Computed values

Task: estimate the HSE06 hybrid DFT result for oxygen vacancy near the a-La2O3/a-SiO2 interface (distance to interface 1 = 3.3 Å, in a-SiO2, Si coordination number 2) (remark: one site in one model; not converged with the cell's size; this method missed its lab check).
Answer: Et − Ev (0/-2), a-La2O3 3.83 eV, energy from the 0/-2 transition level up to the amorphous La2O3 CBM 0.89 eV, Et − Ev (0/-2), a-SiO2 5.85 eV and energy from the 0/-2 transition level up to the amorphous SiO2 CBM 1.62 eV